Ta at the Σ13 (510) symmetric tilt grain boundary about [001] in bcc Mo, 0.76 nm² per solute atom | r²SCAN (remark: not checked against measurements) | energy change on moving the solute from a substitutional site in bulk Mo to its most stable site on either fracture surface 0.05 eV
Ti segregated to the coincidence interface between Mo(110) and Si-terminated 3C-SiC(111), 1 solute per 0.84 nm², 6:5 surface unit cell match, twist angle 19.5°, SiC strain 2.3% and 0.2% | r²SCAN (remark: not checked against measurements; an idealized interface, with no sites tried inside the SiC; includes a transfer of charge that parted faces wouldn't have) | free-surface segregation energy, solute on the SiC fracture surface, referenced to a substitutional site in bulk molybdenum (negative if bound) 0.56 eV
F at the Mo/TaN coincidence phase boundary, (110) plane of Mo against the Ta-terminated (0001) plane of WC-type TaN, 1 solute per 1.05 nm², 15:14 surface unit cell match, twist angle 0.4°, TaN strain 1.4% and -0.7% | r²SCAN (remark: not checked against measurements; an idealized interface, with no sites tried inside the TaN; the host has moments that may be an artifact) | E$_{seg}$^FS, solute from a bulk substitutional site in Mo to the Mo fracture surface (negative = binding) -5.30 eV
phosphorus at the coincidence-lattice interface of molybdenum (110) with the titanium-terminated (111) face of TiN, 1 solute per 0.98 nm², 14:13 surface unit cell match, twist angle 0.8°, TiN strain 0.2% and -2.7% | r²SCAN (remark: not checked against measurements; an idealized interface, with no sites tried inside the TiN) | E$_{seg}$^FS, solute from a bulk substitutional site in Mo to the Mo fracture surface (negative = binding) -2.51 eV